Calculated properties

Crystal	Symmetry	System	Theory	Remark	Result
short-circuited W(110)/ZrO2(001)/W(110) capacitor with a polar Pca2_1 film	-	8 cation planes thick, bcc W strained to fit the film, abrupt single-domain model, polarization counted from cubic fluorite	TASK on r²SCAN+rVV10 geometries	not checked against measurements	out-of-plane electric field in the film (negative if it opposes the polarization) 2.1 MV/cm
amorphous gallium-zinc oxide (5:1 Ga:Zn)	-	Ga atom (bonded to 4 O; to 5 O without the defect; 2.37 Å from the defect) at an O vacancy with one H 3.9 Å away (charge +1; as H on metal; the missing O was bonded to 3 Ga; the metals nearest to the vacant site are Ga at 1.8 Å, Ga at 2.1 Å, Ga at 2.4 Å, Ga at 2.9 Å and Ga at 3.2 Å)	LAK on r²SCAN geometries	such values missed their lab check; a learned potential made the glass	quadrupole coupling C_Q of ⁷¹Ga 11.6 MHz
oxygen interstitial near the heterointerface of an amorphous Al2O3 film on amorphous InGaZnO4	-	4.4 Å into the amorphous InGaZnO4 from interface 1, bonded to 2 O at charge +2, bonded to 2 Ga + 1 Zn at charge -2	hybrid DFT (HSE06)	one site in one model; shallow levels aren't counted; includes a wider rearrangement of the stack; the defect moves or rebonds away from this site; its depth differs with its charge	stable charge with the Fermi level at the VBM of amorphous InGaZnO4 2 e; stable charge with the Fermi level at the CBM of amorphous InGaZnO4 -2 e
CH3OH(ads) → CH2OH(ads) + H(ads) on Ru(0001) at a PF3 precoverage of 2.9 nm⁻²	-	1.02 nm² cell	rev-vdW-DF2	not checked against measurements	reaction energy (each species adsorbed separately) -0.14 eV
diffusion of Co along the fcc Rh Σ5 (210)[001] symmetric tilt GB	-	-	RPBE	the same calculation in r2SCAN missed its lab check	activation energy including any defect formation (along [001]) 1.49 eV; activation energy including any defect formation (along [1-20]) 2.00 eV; activation energy in the easiest direction minus the bulk's -1.72 eV; activation energy in the easiest direction minus the bulk's, plus the segregation energy -1.93 eV
hafnium zirconate	Pc	nearest-neighbor W(Hf)–Al(Zr) pair, polar orthorhombic phase, Hf and Zr in alternate (001) planes, charge +1	DFT (r2SCAN)	-	Bader charge of O (one atom 1.3 Å from the defect's centre) -1.15 e; Bader charge of O (one atom 1.7 Å from the defect's centre) -1.41 e; Bader charge of O (one atom 2.2 Å from the defect's centre) -1.23 e; Bader charge of O (mean over 2 atoms 2.5 Å from the defect's centre, the lower in value of 2 sorts there) -1.42 e; Bader charge of O (one atom 2.5 Å from the defect's centre, the higher in value of 2 sorts there) -1.16 e; Bader charge of O (one atom 2.8 Å from the defect's centre) -1.29 e
gaseous BCl2OH	-	-	ωB97X-D3(BJ)	-	dipole moment 1.81 D
α-cristobalite SiO2(101) surface with 4.9 single silanol groups/nm²	-	reaction O-H* + GaCl3 → O-GaCl2* + HCl (first ligand exchange), 1.63 nm² cell	HSE06-D3(BJ)//r²SCAN+rVV10 with a CCSD(T) cluster correction	not checked against measurements	adsorption energy before reaction (negative if bound) -1.33 eV; reaction energy (from the separated reactants to the separated products) -0.67 eV; reaction energy (from the separated reactants to the adsorbed products, before desorption) -1.01 eV; desorption energy of the gaseous product 0.34 eV
thermal ALD of CuAl on Al/Cu-terminated η2-CuAl(001) (axes b < c < a) from Cu(P(CH3)3)Cp, then Al(CH3)3, then H2	-	doses: 10 Pa for 2 s then 100 Pa for 10 s then 100 Pa for 10 s, with 5 s purges	a mean-field microkinetic model on r²SCAN+rVV10//rev-vdW-DF2 (worse than guessing on published processes)	this model missed its lab check; the precursor already loosens a ligand as it lands; the model has no sink for the precursor's carbon, so any that stays limits growth; saturation is unsure, as dense layers rebuild the surface; no growth of CuAl; that may be false, as this functional puts deposition too far uphill	net Al growth per cycle (100 °C) 0.00 atoms/nm²; net Cu growth per cycle (100 °C) 0.017 atoms/nm²
W	Im-3m	randomly placed As atoms on W sites, 3.0 per 100 lattice sites	DFT-PBEsol	-	density of states at the Fermi level 0.45 states/(eV atom)
cubic zinc monoselenide	-	Ti(Zn) center, in its lowest form at each charge	DFT (r2SCAN)	not checked against measurements	isotropic principal value of the elastic dipole (positive if it expands the crystal) (charge +2, Fermi level at the valence band top) 5.9 eV
a free-standing (001) film of 6 cation layers cut from antipolar orthorhombic (Pbca) ZrO2	-	indexed on a 10.1 × 5.3 × 5.1 Å cell, with 2 × (O replaced by NH) on each face per 53 Å² cell	PBEsol on r²SCAN+rVV10 geometries	not checked against measurements; sensitive to the arrangement of H	magnitude of the difference between its faces' vacuum levels 0.00 eV